Computed values

PBEsol gives NiPdIn4 (P4/mmm, no. 123) (remark: doubtful) a DOS near EF (about ±0.4 eV) of 0.379 states/eV per atom.
vdW-DF2 gives WMo2S5Se (P3m1) a reciprocal of the direction-averaged inverse hole effective mass of 1.029 mₑ.
HSE06 predicts that Tl2SCl6 (Fm-3m, no. 225) (keeping the Cs2SCl6 lattice) has a calculated lowest direct bandgap of 3.237 eV.
r2SCAN+D3(BJ)-ATM predicts that BaSrMgB2S6 (Cm, no. 8) (+2% biaxial strain in (100), no Poisson relaxation) has a calculated lowest direct bandgap of 2.169 eV.